Calculated properties

r2SCAN+rVV10 gives the reaction O-B(NMe2)2* + H2O → O-B(NMe2)(OH)* + HNMe2 (co-reactant's ligand exchange; following O-H* + B(NMe2)3 → O-B(NMe2)2* + HNMe2; the grafted B is bonded to one O of the surface) on α-cristobalite SiO2(101) with a single-silanol density of 4.9 nm⁻² (1.63 nm² cell) an energy of the slab's highest occupied state with respect to vacuum prior to reaction of -5.60 eV, an E_LUMO of the slab vs. vacuum (before the step) of -0.97 eV and a Δμ_⊥ per cell (TS minus unreacted surface, positive toward vacuum) of 0.60 e Å.